First-principles data

Ni5Zn2B2 [Cmce] by DFT-r2SCAN -> average Bader charge of Ni 0.01 e, average Bader charge of Zn 0.19 e, average Bader charge of B -0.23 e